[DFT-r2SCAN] a-In-Ga-O (cation ratio In:Ga = 2:1), In atom (bonded to 6 O; 2.60 Å from the defect) at interstitial H (charge +1; as a hydroxyl; nearest metals In at 2.5 Å, In at 2.5 Å, In at 2.6 Å, In at 2.9 Å and Ga at 3.0 Å) (remark: not checked against measurements; a learned potential made the glass; without the cell's charged background, about 0.2 eV higher per unit of positive charge; with the core hole its sign may differ): In 1s binding energy shift in the initial-state approximation, relative to the In mean in the pristine film = -0.39 eV, change in the atom's initial-state In 1s binding energy on introducing the defect = 0.12 eV